DFT results

We ran r²SCAN+rVV10 on monoclinic nickel phosphide (NiP₈) (C2/m) and found that its calculated minimum vertical gap between the valence and conduction bands is 0.78 eV.